[PET-MAD-S 1.6 (machine-learned potential)] trigonal MgHg4Zn3Te8 (space group No. 156): lowest zone-centre optic mode frequency (negative when imaginary) = 11.69 cm^-1